Calculated properties

ordered Sn0.125Si0.375Ge0.5 [Amm2], +2.4% (010) biaxial strain by DFT-HSE06 → calculated band-gap energy 0.31 eV
Ti2GeO6 [C2] by DFT-PBE → calculated band-gap energy 3.70 eV
cristobalite-type BPO4 by DFT-HSE06 → calculated band-gap energy 9.33 eV
Al3P2As [P3m1], uniaxial strain ∥ [0001]: -2.4% by HSE06@PBE → calculated band-gap energy 2.04 eV
YSc6InN8 [Pmm2] by DFT-HSE06 → calculated band-gap energy 1.26 eV
Cs6AuCuO2 [P-6m2], -0.5% (0001) biaxial strain by DFT-PBEsol → calculated band-gap energy 1.55 eV
orthorhombic NaOH by GW (G0W0@PBE) → calculated band-gap energy 6.01 eV
ordered NaCl0.5I0.5 [R-3m] by DFT-r2SCAN → calculated band-gap energy 3.85 eV
H2TeO4 [P212121], -1.5% (001) biaxial strain by PBEsol+D3(BJ) → calculated band-gap energy 1.74 eV
ordered Zr0.5Ti0.5Si [Pmn21], uniaxial strain ∥ [010]: -3% by DFT-PBEsol → calculated band-gap energy 0.00 eV
Rh2O3(III)-type In2O3 by optB88-vdW → calculated band-gap energy 0.88 eV [measured: In2O3 (bixbyite): band gap 2.9 eV (direct, dipole-forbidden)]
TiPtNi [Imm2] by DFT-PBEsol → calculated band-gap energy 0.00 eV
Be3CS [P3m1], under biaxial strain of -3.6% in the (0001) plane, other dimensions fixed by HSE06@PBE → calculated band-gap energy 1.97 eV
MoO2Br2, sheet, in-plane strain: +1%, biaxial by HSE06@PBE → calculated band-gap energy 2.85 eV
IrCoAl4 [Cmmm], +1.5% uniaxial strain along [100], other dimensions held by DFT-PBEsol → calculated band-gap energy 0.00 eV
PdCoNi2 [F-43m] by AM05 → calculated band-gap energy 0.00 eV
HfTi2N3 [Immm], uniaxial strain ∥ [100]: -2.4% by DFT-PBE → calculated band-gap energy 0.00 eV
ordered TiS1.75Se0.25 [R3m] by GW (G0W0@PBE) (remark: doubtful: the step to a band edge, which was taken from another method's bands, may not hold here) → calculated band-gap energy 0.00 eV
MgZnSn2O6 [R3] by DFT-PBE → calculated band-gap energy 1.82 eV
ordered In0.5Sc0.5N [R3m] by DFT-r2SCAN → calculated band-gap energy 1.66 eV
Sb2Se2Te, sheet by DFT-HSE06 → calculated band-gap energy 1.05 eV
LiMg2Co3O8 [R3m] by DFT-PBEsol → calculated band-gap energy 0.00 eV
RbSbF6 [R-3], -2.4% biaxial strain in the (10-10) plane by GW (G0W0@PBEsol) → calculated band-gap energy 9.48 eV
Sr3Fe2O5 [Immm], +1% biaxial strain in the (001) plane by DFT-PBEsol → calculated band-gap energy 0.00 eV
SiC3 [P-4m2], +3% (001) biaxial strain by GW (G0W0@PBE) → calculated band-gap energy 2.59 eV
SnSO5 [Pnma] by DFT-HSE06 → calculated band-gap energy 2.02 eV
zinc-blende ZnSe by GW (G0W0@PBE) → calculated band-gap energy 2.36 eV [measured: band gap 2.8 eV (cubic)]
Zr4CAs4 [I4/mmm], at 2 GPa by SCAN → calculated band-gap energy 0.00 eV
AlBNP [R3m] by PBE+D3 → calculated band-gap energy 0.78 eV
Li3Bi [P63/mmc] by HSE06@PBE → calculated band-gap energy 0.81 eV [measured: Li3Bi (Fm-3m): band gap 0.7 eV (thermal gap)]
KLaSn2O6 [P4/mmm], +0.5% (110) biaxial strain by BLYP+D3(BJ) → calculated band-gap energy 0.73 eV
Y2Sc2InN5 [P1], ordered P1 structure with 63% unlike-atom pairs by HSE03 → calculated band-gap energy 1.57 eV